First-principles data

O₆TeW (space group P2₁/c)
functional: r²SCAN+U
rigidity modulus: 110 GPa
Young's modulus: 232 GPa

CuN₁₆Sc₇Zr₈ (space group I4/mmm)
functional: DFT (r2SCAN)
rigidity modulus: 165 GPa
Young's modulus: 403 GPa